At the ωB97M-V/SMD//B3LYP-D4 level, the second transition state in the aqueous cleavage of the B-O bond of B(OH)2-OSi(OH)3 (a cluster model of borosilicate glass) by OH⁻ (2 further explicit waters, etchant at 1 mol/L, associative path; at this point: 2 H transfers) shows a B-O WBO (bond to leaving group) of 0.78, an IAO charge on the central B atom of 0.89 e and an IAO partial charge of the leaving oxygen atom of -0.93 e.
According to ωB97M-V/SMD//B3LYP-D4, the first transition state in the aqueous cleavage of the B-O bond of B(OH)2-OSi(OH)3 (a cluster model of borosilicate glass) by water (2 further explicit waters, in pure water, associative path; at this point: B-O forms) has a B-O WBO (bond to leaving group) of 0.89, an IAO charge on the central B atom of 0.93 e, an IAO partial charge of the leaving oxygen atom of -0.88 e and a bond order (Wiberg) of the nascent B–O bond of 0.32.